Compound, System, Theory, Minimum N-Hf-O angle [degrees], Widest angle at hafnium between Hf–N and Hf–O bonds [degrees], Angle between two Hf–O bonds [degrees]
gaseous Hf(NMe2)3(O2CH), name: tris(dimethylamido)(formato)hafnium, ωB97X-D3(BJ), 90, 147, 57